Relaxed structures from a DFT study of interstitial Ir at the 1/2⟨110⟩ 60° dislocation in Ir (Fm-3m)

They can include metastable forms and reference structures, such as a clean host or a free molecule. Learned potentials proposed many of the starting structures, and made any amorphous part.

The defect in the dipole's cell (Ir631), relaxed in PBEsol with the first 414 atoms held:
631
Lattice="41.2196 0 -0.6772 1.2199 26.5685 0.7014 0 0 8.1259" pbc="T T T"
Ir 24.336 1.26 -0.314
Ir 26.027 3.374 -0.24
Ir 32.51 5.323 -0.163
Ir 27.737 5.492 -0.171
Ir 22.82 5.698 -0.175
Ir 37.247 5.254 -0.142
Ir 34.148 7.5 -0.118
Ir 38.822 7.468 -0.115
Ir 29.502 7.641 -0.119
Ir 24.94 7.872 -0.109
Ir 20.484 8.04 -0.073
Ir 35.735 9.694 -0.085
Ir 40.367 9.702 -0.11
Ir 31.114 9.81 -0.072
Ir 26.536 10.019 -0.053
Ir 16.011 7.983 0.024
Ir 21.998 10.23 -0.01
Ir 28.119 12.183 -0.007
Ir 23.564 12.403 0.025
Ir 17.475 10.246 0.074
Ir 19.005 12.484 0.07
Ir 25.146 14.57 0.064
Ir 15.953 14.682 0.139
Ir 20.551 14.695 0.09
Ir 22.118 16.889 0.12
Ir 12.946 10.178 0.213
Ir 14.444 12.432 0.158
Ir 11.351 14.57 0.23
Ir 23.715 19.074 0.159
Ir 11.497 7.925 0.259
Ir 9.859 12.287 0.304
Ir 23.893 25.694 0.313
Ir 8.376 9.992 0.387
Ir 5.27 12.09 0.448
Ir 6.76 14.384 0.36
Ir 2.274 7.549 0.544
Ir 6.922 7.704 0.468
Ir 3.773 9.811 0.503
Ir 2.463 0.949 0.604
Ir 3.997 3.19 0.607
Ir 0.762 5.301 0.563
Ir 5.506 5.436 0.586
Ir 0.671 11.952 0.553
Ir 7.292 1.122 0.678
Ir 8.803 3.365 0.669
Ir 10.305 5.602 0.677
Ir 12.145 1.304 0.775
Ir 17.028 1.386 0.948
Ir 13.699 3.519 0.879
Ir 21.9 1.357 1.022
Ir 18.641 3.585 1.041
Ir 23.597 3.489 1.104
Ir 15.245 5.711 1.092
Ir 39.614 5.263 1.228
Ir 30.131 5.398 1.186
Ir 25.317 5.599 1.183
Ir 20.22 5.746 1.175
Ir 36.484 7.469 1.239
Ir 41.159 7.496 1.235
Ir 31.819 7.558 1.235
Ir 27.206 7.746 1.238
Ir 18.258 8.008 1.315
Ir 22.705 7.995 1.259
Ir 33.421 9.737 1.276
Ir 38.051 9.682 1.26
Ir 28.818 9.905 1.289
Ir 24.265 10.141 1.319
Ir 19.733 10.259 1.379
Ir 25.842 12.299 1.363
Ir 21.284 12.469 1.398
Ir 22.851 14.649 1.43
Ir 5.482 23.209 1.39
Ir 6.988 25.452 1.382
Ir 13.752 7.978 1.495
Ir 15.216 10.219 1.49
Ir 16.726 12.467 1.462
Ir 13.652 14.636 1.533
Ir 18.251 14.704 1.465
Ir 24.428 16.827 1.468
Ir 15.171 16.891 1.512
Ir 19.802 16.921 1.481
Ir 12.038 19.034 1.535
Ir 16.707 19.131 1.51
Ir 21.382 19.122 1.511
Ir 8.789 21.141 1.481
Ir 13.537 21.285 1.504
Ir 18.272 21.353 1.531
Ir 10.291 23.387 1.456
Ir 15.081 23.522 1.514
Ir 11.82 25.629 1.454
Ir 12.154 12.372 1.579
Ir 9.054 14.484 1.645
Ir 10.546 16.768 1.584
Ir 7.398 18.868 1.626
Ir 23.007 21.306 1.554
Ir 24.653 23.467 1.613
Ir 19.867 23.557 1.579
Ir 16.652 25.742 1.564
Ir 21.483 25.749 1.647
Ir 9.222 7.81 1.74
Ir 10.664 10.097 1.656
Ir 7.565 12.187 1.735
Ir 5.95 16.577 1.71
Ir 6.079 9.893 1.807
Ir 4.466 14.286 1.794
Ir 1.602 3.119 1.934
Ir 3.131 5.362 1.928
Ir 4.603 7.618 1.871
Ir 1.461 9.747 1.895
Ir 2.972 12.011 1.86
Ir 4.875 1.031 1.997
Ir 6.399 3.274 1.99
Ir 7.892 5.521 1.958
Ir 9.719 1.218 2.072
Ir 11.224 3.461 2.081
Ir 14.583 1.353 2.225
Ir 19.468 1.397 2.347
Ir 16.165 3.555 2.34
Ir 12.782 5.647 2.277
Ir 24.336 1.26 2.395
Ir 21.138 3.581 2.435
Ir 26.027 3.374 2.469
Ir 32.51 5.323 2.546
Ir 27.737 5.492 2.538
Ir 17.706 5.741 2.507
Ir 22.82 5.698 2.534
Ir 37.247 5.254 2.567
Ir 34.148 7.5 2.59
Ir 38.822 7.468 2.594
Ir 29.502 7.641 2.589
Ir 24.94 7.872 2.6
Ir 20.484 8.04 2.636
Ir 35.735 9.694 2.624
Ir 40.367 9.702 2.598
Ir 31.114 9.81 2.636
Ir 16.011 7.983 2.732
Ir 26.536 10.019 2.656
Ir 21.998 10.23 2.698
Ir 28.119 12.183 2.702
Ir 23.564 12.403 2.733
Ir 17.475 10.246 2.783
Ir 19.005 12.484 2.778
Ir 25.146 14.57 2.772
Ir 15.953 14.682 2.848
Ir 20.551 14.695 2.799
Ir 17.486 16.921 2.847
Ir 22.118 16.889 2.828
Ir 6.395 21.055 2.807
Ir 11.166 21.22 2.848
Ir 7.888 23.301 2.78
Ir 12.688 23.464 2.837
Ir 9.407 25.544 2.772
Ir 12.946 10.178 2.922
Ir 14.444 12.432 2.867
Ir 11.351 14.57 2.938
Ir 12.857 16.839 2.896
Ir 9.711 18.96 2.923
Ir 14.371 19.093 2.871
Ir 19.045 19.142 2.863
Ir 23.715 19.074 2.867
Ir 15.905 21.333 2.87
Ir 20.639 21.343 2.898
Ir 17.475 23.554 2.904
Ir 14.233 25.7 2.857
Ir 11.497 7.925 2.968
Ir 9.859 12.287 3.013
Ir 8.244 16.68 2.993
Ir 22.258 23.529 2.953
Ir 23.893 25.694 3.022
Ir 19.07 25.762 2.969
Ir 8.376 9.992 3.096
Ir 6.76 14.384 3.069
Ir 6.922 7.704 3.177
Ir 3.773 9.811 3.212
Ir 5.27 12.09 3.156
Ir 2.463 0.949 3.312
Ir 3.997 3.19 3.316
Ir 0.762 5.301 3.272
Ir 5.506 5.436 3.295
Ir 2.274 7.549 3.253
Ir 0.671 11.952 3.262
Ir 7.292 1.122 3.386
Ir 8.803 3.365 3.377
Ir 10.305 5.602 3.386
Ir 12.145 1.304 3.484
Ir 13.699 3.519 3.587
Ir 17.028 1.386 3.657
Ir 21.9 1.357 3.731
Ir 18.641 3.585 3.749
Ir 23.597 3.489 3.813
Ir 15.245 5.711 3.801
Ir 39.614 5.263 3.937
Ir 30.131 5.398 3.894
Ir 25.317 5.599 3.892
Ir 20.22 5.746 3.883
Ir 36.484 7.469 3.947
Ir 41.159 7.496 3.944
Ir 31.819 7.558 3.943
Ir 27.206 7.746 3.947
Ir 18.258 8.008 4.023
Ir 22.705 7.995 3.968
Ir 33.421 9.737 3.985
Ir 38.051 9.682 3.968
Ir 28.818 9.905 3.998
Ir 24.265 10.141 4.028
Ir 19.733 10.259 4.088
Ir 25.842 12.299 4.071
Ir 21.284 12.469 4.106
Ir 22.851 14.649 4.139
Ir 5.482 23.209 4.098
Ir 6.988 25.452 4.091
Ir 13.752 7.978 4.203
Ir 15.216 10.219 4.199
Ir 16.726 12.467 4.17
Ir 13.652 14.636 4.241
Ir 18.251 14.704 4.174
Ir 24.428 16.827 4.177
Ir 15.171 16.891 4.221
Ir 19.802 16.921 4.19
Ir 12.038 19.034 4.244
Ir 16.707 19.132 4.218
Ir 21.382 19.122 4.219
Ir 8.789 21.141 4.19
Ir 13.537 21.285 4.213
Ir 18.272 21.353 4.239
Ir 10.291 23.387 4.164
Ir 15.081 23.522 4.222
Ir 11.82 25.629 4.163
Ir 12.154 12.372 4.288
Ir 10.546 16.768 4.292
Ir 7.398 18.868 4.335
Ir 23.007 21.306 4.263
Ir 24.653 23.467 4.322
Ir 19.867 23.557 4.287
Ir 16.652 25.742 4.273
Ir 9.222 7.81 4.449
Ir 10.664 10.097 4.365
Ir 7.565 12.187 4.444
Ir 9.054 14.484 4.353
Ir 5.95 16.577 4.419
Ir 21.483 25.749 4.355
Ir 6.079 9.893 4.516
Ir 4.466 14.286 4.503
Ir 1.602 3.119 4.642
Ir 3.131 5.362 4.637
Ir 4.603 7.618 4.579
Ir 1.461 9.747 4.604
Ir 2.972 12.011 4.569
Ir 4.875 1.031 4.705
Ir 6.399 3.274 4.699
Ir 7.892 5.521 4.667
Ir 9.719 1.218 4.78
Ir 11.224 3.461 4.79
Ir 14.583 1.353 4.933
Ir 16.165 3.555 5.048
Ir 12.782 5.647 4.985
Ir 24.336 1.26 5.103
Ir 19.468 1.397 5.056
Ir 21.138 3.581 5.144
Ir 26.027 3.374 5.178
Ir 27.737 5.492 5.246
Ir 17.706 5.741 5.216
Ir 22.82 5.698 5.243
Ir 32.51 5.323 5.254
Ir 37.247 5.254 5.275
Ir 34.148 7.5 5.299
Ir 38.822 7.468 5.302
Ir 29.502 7.641 5.298
Ir 24.94 7.872 5.308
Ir 20.484 8.04 5.344
Ir 35.735 9.694 5.333
Ir 40.367 9.702 5.307
Ir 31.114 9.81 5.345
Ir 16.011 7.983 5.441
Ir 26.536 10.019 5.365
Ir 21.998 10.23 5.407
Ir 28.119 12.183 5.411
Ir 23.564 12.403 5.442
Ir 17.475 10.246 5.492
Ir 19.005 12.484 5.487
Ir 25.146 14.57 5.481
Ir 20.551 14.695 5.508
Ir 22.118 16.889 5.537
Ir 6.395 21.055 5.516
Ir 7.888 23.301 5.489
Ir 12.688 23.464 5.546
Ir 9.407 25.544 5.481
Ir 12.946 10.178 5.63
Ir 14.444 12.432 5.576
Ir 11.351 14.57 5.647
Ir 15.953 14.682 5.556
Ir 12.857 16.839 5.605
Ir 17.486 16.921 5.556
Ir 9.711 18.96 5.631
Ir 14.371 19.093 5.58
Ir 19.045 19.142 5.572
Ir 23.715 19.074 5.576
Ir 11.166 21.22 5.557
Ir 15.905 21.333 5.579
Ir 20.639 21.343 5.607
Ir 17.475 23.554 5.613
Ir 14.233 25.7 5.565
Ir 11.497 7.925 5.676
Ir 9.859 12.287 5.722
Ir 8.244 16.68 5.702
Ir 22.258 23.529 5.662
Ir 23.893 25.694 5.73
Ir 19.07 25.762 5.678
Ir 8.376 9.992 5.804
Ir 6.76 14.384 5.778
Ir 6.922 7.704 5.885
Ir 3.773 9.811 5.921
Ir 5.27 12.09 5.865
Ir 2.463 0.949 6.021
Ir 3.997 3.19 6.024
Ir 0.762 5.301 5.981
Ir 5.506 5.436 6.003
Ir 2.274 7.549 5.961
Ir 0.671 11.952 5.971
Ir 7.292 1.122 6.095
Ir 8.803 3.365 6.086
Ir 10.305 5.602 6.094
Ir 12.145 1.304 6.192
Ir 13.699 3.519 6.296
Ir 17.028 1.386 6.366
Ir 21.9 1.357 6.439
Ir 23.597 3.489 6.521
Ir 18.641 3.585 6.458
Ir 15.245 5.711 6.509
Ir 39.614 5.263 6.645
Ir 30.131 5.398 6.603
Ir 25.317 5.599 6.6
Ir 20.22 5.746 6.592
Ir 36.484 7.469 6.656
Ir 41.159 7.496 6.652
Ir 31.819 7.558 6.652
Ir 27.206 7.746 6.655
Ir 18.258 8.008 6.732
Ir 22.705 7.995 6.677
Ir 33.421 9.737 6.694
Ir 38.051 9.682 6.677
Ir 28.818 9.905 6.707
Ir 24.265 10.141 6.737
Ir 19.733 10.259 6.796
Ir 25.842 12.299 6.78
Ir 21.284 12.469 6.815
Ir 22.851 14.649 6.848
Ir 5.482 23.209 6.807
Ir 6.988 25.452 6.799
Ir 13.752 7.978 6.912
Ir 15.216 10.219 6.908
Ir 16.726 12.467 6.879
Ir 18.251 14.704 6.882
Ir 24.428 16.827 6.886
Ir 15.171 16.891 6.929
Ir 19.802 16.921 6.899
Ir 16.707 19.132 6.927
Ir 21.382 19.122 6.928
Ir 8.789 21.141 6.899
Ir 13.537 21.285 6.922
Ir 18.272 21.353 6.948
Ir 10.291 23.387 6.873
Ir 15.081 23.522 6.931
Ir 11.82 25.629 6.871
Ir 12.154 12.372 6.997
Ir 13.652 14.636 6.95
Ir 10.546 16.768 7.001
Ir 7.398 18.868 7.043
Ir 12.038 19.034 6.952
Ir 23.007 21.306 6.971
Ir 24.653 23.467 7.03
Ir 19.867 23.557 6.996
Ir 16.652 25.742 6.982
Ir 10.664 10.097 7.074
Ir 9.054 14.484 7.062
Ir 5.95 16.577 7.128
Ir 21.483 25.749 7.064
Ir 9.222 7.81 7.158
Ir 6.079 9.893 7.224
Ir 7.565 12.187 7.153
Ir 4.466 14.286 7.211
Ir 3.131 5.362 7.346
Ir 4.603 7.618 7.288
Ir 1.461 9.747 7.313
Ir 2.972 12.011 7.277
Ir 4.875 1.031 7.414
Ir 1.602 3.119 7.351
Ir 6.399 3.274 7.407
Ir 7.892 5.521 7.376
Ir 9.719 1.218 7.489
Ir 11.224 3.461 7.498
Ir 14.583 1.353 7.642
Ir 12.782 5.647 7.694
Ir 19.468 1.397 7.765
Ir 16.165 3.555 7.757
Ir 21.138 3.581 7.852
Ir 17.706 5.741 7.925
Ir 6.395 21.055 8.225
Ir 7.888 23.301 8.198
Ir 9.407 25.544 8.19
Ir 12.857 16.839 8.313
Ir 17.486 16.921 8.265
Ir 9.711 18.96 8.34
Ir 14.371 19.093 8.289
Ir 19.045 19.142 8.28
Ir 11.166 21.22 8.266
Ir 15.905 21.333 8.287
Ir 20.639 21.343 8.316
Ir 12.688 23.464 8.254
Ir 17.475 23.554 8.321
Ir 14.233 25.7 8.274
Ir 8.244 16.68 8.411
Ir 22.258 23.529 8.371
Ir 19.07 25.762 8.387
Ir 29.192 1.043 -0.281
Ir 34.033 0.847 -0.211
Ir 35.649 3.045 -0.164
Ir 30.86 3.166 -0.204
Ir 38.874 0.862 -0.14
Ir 40.436 3.079 -0.116
Ir 37.29 11.893 -0.075
Ir 38.821 14.119 -0.076
Ir 40.335 16.348 -0.111
Ir 41.807 18.597 -0.126
Ir 32.69 11.983 -0.037
Ir 34.259 14.157 -0.017
Ir 29.699 14.345 0.028
Ir 35.812 16.345 -0.008
Ir 37.307 18.654 0.027
Ir 31.271 16.501 0.063
Ir 26.718 16.729 0.101
Ir 32.86 18.672 0.123
Ir 28.308 18.888 0.143
Ir 29.959 21.036 0.198
Ir 25.329 21.239 0.207
Ir 31.807 23.156 0.288
Ir 27.031 23.391 0.273
Ir 28.723 25.51 0.344
Ir 3.664 16.476 0.425
Ir 40.498 20.904 0.427
Ir 33.599 25.235 0.445
Ir 2.175 14.204 0.498
Ir 37.022 23.052 0.497
Ir 38.558 25.227 0.512
Ir 41.911 23.107 0.59
Ir 34.421 20.843 0.767
Ir 31.615 0.926 1.107
Ir 26.763 1.158 1.058
Ir 28.451 3.267 1.128
Ir 36.46 0.842 1.174
Ir 33.257 3.082 1.169
Ir 38.048 3.055 1.214
Ir 34.88 5.267 1.209
Ir 41.103 14.148 1.233
Ir 34.987 11.92 1.299
Ir 39.59 11.908 1.257
Ir 30.399 12.068 1.331
Ir 36.546 14.104 1.302
Ir 38.065 16.357 1.291
Ir 39.562 18.578 1.315
Ir 2.182 25.307 1.307
Ir 31.978 14.238 1.361
Ir 27.421 14.453 1.401
Ir 33.543 16.391 1.387
Ir 28.995 16.616 1.438
Ir 35.099 18.511 1.42
Ir 4.01 20.983 1.376
Ir 30.569 18.769 1.49
Ir 26.016 18.991 1.509
Ir 38.053 20.843 1.632
Ir 32.13 20.878 1.599
Ir 27.649 21.15 1.558
Ir 29.424 23.286 1.637
Ir 31.143 25.384 1.723
Ir 26.303 25.613 1.686
Ir 2.836 18.653 1.808
Ir 36.118 25.217 1.818
Ir 0.071 0.907 1.932
Ir 1.385 16.397 1.851
Ir 34.58 23.105 1.87
Ir 39.454 23.059 1.854
Ir 40.984 25.263 1.929
Ir 29.188 1.045 2.429
Ir 34.045 0.841 2.499
Ir 35.651 3.049 2.545
Ir 30.862 3.163 2.503
Ir 38.882 0.869 2.569
Ir 40.435 3.078 2.595
Ir 37.29 11.897 2.633
Ir 38.815 14.131 2.632
Ir 40.332 16.355 2.591
Ir 41.809 18.59 2.575
Ir 1.609 20.943 2.589
Ir 32.69 11.981 2.671
Ir 34.262 14.152 2.693
Ir 29.702 14.35 2.737
Ir 35.82 16.31 2.698
Ir 37.32 18.599 2.75
Ir 3.102 23.142 2.702
Ir 4.59 25.371 2.704
Ir 31.268 16.495 2.77
Ir 26.718 16.73 2.811
Ir 32.834 18.636 2.807
Ir 28.302 18.891 2.858
Ir 35.708 20.791 2.94
Ir 29.92 21.036 2.936
Ir 25.337 21.239 2.917
Ir 31.915 23.149 2.982
Ir 27.022 23.388 2.982
Ir 3.664 16.476 3.132
Ir 5.109 18.753 3.054
Ir 40.421 20.886 3.104
Ir 33.574 25.268 3.129
Ir 28.717 25.506 3.054
Ir 2.176 14.202 3.204
Ir 37.009 23.019 3.184
Ir 38.557 25.235 3.228
Ir 41.885 23.092 3.292
Ir 31.616 0.929 3.821
Ir 26.764 1.158 3.765
Ir 28.451 3.267 3.837
Ir 36.456 0.84 3.885
Ir 33.259 3.086 3.878
Ir 38.044 3.053 3.924
Ir 34.88 5.269 3.919
Ir 41.106 14.144 3.935
Ir 34.988 11.921 4.009
Ir 39.589 11.911 3.964
Ir 30.398 12.068 4.038
Ir 36.543 14.108 4.028
Ir 38.07 16.344 4.007
Ir 39.568 18.572 4.028
Ir 2.171 25.3 4.016
Ir 31.975 14.234 4.073
Ir 27.422 14.454 4.108
Ir 33.54 16.384 4.093
Ir 28.998 16.619 4.149
Ir 35.088 18.515 4.089
Ir 4.038 20.977 4.085
Ir 30.581 18.775 4.198
Ir 26.017 18.991 4.22
Ir 32.2 20.896 4.241
Ir 38.022 20.836 4.347
Ir 27.647 21.151 4.291
Ir 29.428 23.288 4.343
Ir 31.144 25.389 4.425
Ir 26.302 25.612 4.395
Ir 2.84 18.649 4.511
Ir 34.446 23.116 4.497
Ir 36.11 25.191 4.549
Ir 0.07 0.905 4.642
Ir 1.387 16.392 4.555
Ir 39.457 23.046 4.572
Ir 40.98 25.255 4.636
Ir 29.189 1.043 5.135
Ir 34.036 0.85 5.203
Ir 30.863 3.161 5.213
Ir 34.496 20.682 5.231
Ir 38.873 0.863 5.275
Ir 35.649 3.046 5.253
Ir 40.434 3.078 5.303
Ir 37.291 11.892 5.343
Ir 38.821 14.122 5.341
Ir 40.339 16.343 5.296
Ir 41.823 18.576 5.274
Ir 1.646 20.931 5.271
Ir 32.69 11.981 5.379
Ir 34.258 14.151 5.405
Ir 29.696 14.339 5.445
Ir 35.812 16.337 5.408
Ir 3.105 23.143 5.406
Ir 4.591 25.372 5.41
Ir 31.269 16.497 5.48
Ir 26.719 16.731 5.519
Ir 37.326 18.574 5.453
Ir 32.845 18.653 5.511
Ir 28.311 18.892 5.568
Ir 29.982 21.045 5.637
Ir 25.325 21.24 5.627
Ir 31.876 23.168 5.699
Ir 27.035 23.391 5.689
Ir 3.663 16.476 5.842
Ir 5.105 18.756 5.765
Ir 40.535 20.862 5.799
Ir 37.047 23.014 5.85
Ir 33.606 25.254 5.846
Ir 28.723 25.511 5.763
Ir 2.175 14.203 5.914
Ir 38.551 25.221 5.941
Ir 41.921 23.094 5.999
Ir 31.622 0.923 6.528
Ir 26.763 1.158 6.475
Ir 28.452 3.265 6.545
Ir 36.444 0.828 6.59
Ir 38.038 3.045 6.631
Ir 33.259 3.082 6.586
Ir 34.88 5.268 6.627
Ir 41.106 14.148 6.649
Ir 34.989 11.919 6.717
Ir 39.589 11.909 6.674
Ir 30.399 12.068 6.748
Ir 36.54 14.114 6.729
Ir 38.07 16.332 6.719
Ir 39.591 18.522 6.711
Ir 2.183 25.306 6.723
Ir 31.973 14.235 6.779
Ir 27.423 14.46 6.818
Ir 33.535 16.394 6.81
Ir 35.092 18.554 6.796
Ir 4.014 20.982 6.793
Ir 29.001 16.623 6.857
Ir 30.605 18.781 6.907
Ir 26.017 18.994 6.927
Ir 38.352 20.769 7.048
Ir 32.37 20.925 6.977
Ir 27.666 21.15 6.98
Ir 29.425 23.286 7.048
Ir 35.983 21.011 7.109
Ir 31.147 25.392 7.135
Ir 26.3 25.614 7.103
Ir 2.837 18.652 7.225
Ir 34.224 23.014 7.195
Ir 36.028 25.156 7.237
Ir 0.074 0.909 7.35
Ir 1.387 16.394 7.269
Ir 39.494 23.076 7.292
Ir 40.992 25.269 7.339
Ir 1.631 20.937 8
Ir 3.101 23.146 8.118
Ir 4.592 25.372 8.12
Ir 5.105 18.755 8.475
